DFT results

According to r2SCAN+U, ordered MgHf0.5Ti0.5O3 (space group No. 146) has an elastic shear modulus of 87 GPa and a modulus of elasticity of 222 GPa. According to r2SCAN meta-GGA, Ba2CdO6Se (space group No. 225) has an elastic shear modulus of 67 GPa and a modulus of elasticity of 171 GPa. According to r2SCAN meta-GGA, B2O6RuV (space group No. 148) has an elastic shear modulus of 87 GPa and a modulus of elasticity of 229 GPa. At the r2SCAN+rVV10 level, Al2As4BeCs2Li2 (space group No. 72) shows an elastic shear modulus of 25 GPa and a modulus of elasticity of 60 GPa. At the r2SCAN meta-GGA level, AlB3O9Sr3 (space group No. 148) shows an elastic shear modulus of 59 GPa and a modulus of elasticity of 149 GPa. At the r2SCAN+rVV10 level, 2H-niobium diselenide shows an elastic shear modulus of 27 GPa and a modulus of elasticity of 68 GPa. According to r2SCAN meta-GGA, Cu2Ir3Pt19Si12 (space group No. 111) has an elastic shear modulus of 72 GPa and a modulus of elasticity of 195 GPa. At the r2SCAN meta-GGA level, Dy2Ni2Sn (space group Immm) shows an elastic shear modulus of 33 GPa and a modulus of elasticity of 89 GPa.